Simulation summary

Task: estimate the r2SCAN on PBEsol geometries result for randomly placed Si vacancies in ZrSi2 (Cmcm) (11.8 per 100 lattice sites, or 18% of the Si sites).
Answer: approx. Zr share of PDOS(E$_{F}$) 78 % and approx. Si share of PDOS(E$_{F}$) 22 %

Task: estimate the ωB97X-D3(BJ) result for the post-reaction complex of the ligand exchange TiBr$_{4}$ + Zn(C$_{2}$H$_{5}$)$_{2}$ → Ti(C$_{2}$H$_{5}$)Br$_{3}$ + Zn(C$_{2}$H$_{5}$)Br in the gas phase (multiplicity = 1).
Answer: entropy with respect to the infinitely separated reactants (298 K, 1 bar) -167.2 J/(mol K), bond length d_Ti–C of the additional bond between the two reacting species 2.51 Å, Mayer bond order of the extra titanium–carbon bond connecting the two reactant fragments 0.24, bond length d_Ti–H of the additional bond between the two reacting species 2.17 Å, Mayer bond order of the extra titanium–hydrogen bond connecting the two reactant fragments 0.16 and bond length d_Br–Zn of the additional bond between the two reacting species 2.44 Å

Q: What does DFT-r2SCAN give for a Zn atom (bonded to 4 O; 3.64 Å from the defect) at an O vacancy (charge +2; the missing O was bonded to 2 Ga and 1 Zn; nearest metals Zn at 2.6 Å, Ga at 3.0 Å, Zn at 3.1 Å, Ga at 3.1 Å and In at 3.1 Å) in amorphous multicomponent oxide with In, Ga and Zn cations in a mole ratio of 1:1:4 (remark: not checked against measurements; a learned potential made the glass; includes a lasting rearrangement of the glass; without the cell's charged background, about 0.2 eV higher per unit of positive charge; with the core hole its sign may differ)?
A: The initial-state ΔBE(Zn 1s) vs. the Zn mean in the defect-free film is -0.31 eV and the Zn 1s binding energy shift without final-state effects, relative to the same atom in the absence of the defect is -0.13 eV.

Q: What does DFT-PBEsol give for interstitial C at the (211) twin boundary in θ-CuAl2 (0.74 nm² per solute atom) (remark: not checked against measurements)?
A: The Rice-Wang change in work of separation per solute atom, solute at its most stable site on either fracture surface (negative if embrittling) is -0.10 eV.

Task: estimate the r2SCAN+rVV10//rev-vdW-DF2 result for N2 adsorbed on Co(0001) (remark: the same calculation in rev-vdW-DF2 missed its lab check on binding energies).
Answer: harmonic Gibbs free energy of adsorption at 10 Pa and 200 °C 0.50 eV, harmonic Gibbs free energy of adsorption at 10 Pa and 300 °C 0.72 eV and harmonic Gibbs free energy of adsorption at 10 Pa and 400 °C 0.94 eV

Task: estimate the LDA on rescaled PBEsol geometries result for the (01$\bar{1}$6) surface of Ru (#194) (stepped surface with (0001) terraces, unreconstructed) (remark: not checked against measurements).
Answer: work function 4.99 eV
Experiment gives Ru (hexagonal close packed, P63/mmc) a work function of 4.71 eV.

Q: What does HSE06 ΔSCF on r2SCAN+rVV10 geometries give for a C atom (in C3H10N, which has no bond to the surface; bonded to 3 H and C) of reacted HNEtMe (turned into C3H10N (with H from the slab, with no bond to the surface)) on SiO$_{2}$(0001) (α-quartz, 9.7 geminal silanols/nm²) (coverage = 0.70/nm2) (remark: not checked against measurements; other products may be lower)?
A: The core-level C 1s binding-energy shift (relative to C bonded to 3 H and C in gaseous HNEtMe) is 0.54 eV.

Task: estimate the transition-state theory on rev-vdW-DF2//r2SCAN+rVV10 result for the reaction O-H* + HfCl4 → O-HfCl3* + HCl at a full inhibitor layer of aniline (bound by aniline + OH* → C6H6N* + H2O; 2.7 per nm²), less one molecule per cell, on OH-terminated amorphous TiO$_{2}$ (4.1 OH nm⁻²) (1.46 nm² surface unit cell, gas-phase pressure of 10 Pa) (remark: not checked against measurements; one patch of a glass that a learned potential made; with estimated vibrations).
Answer: log10 of the net rate per site in s⁻¹ at 150 °C, for this reaction in the absence of competing ones 3.9, log10 of the net rate per site in s⁻¹ at 250 °C, for this reaction in the absence of competing ones 4.1 and log10 of the net rate per site in s⁻¹ at 350 °C, for this reaction in the absence of competing ones 4.1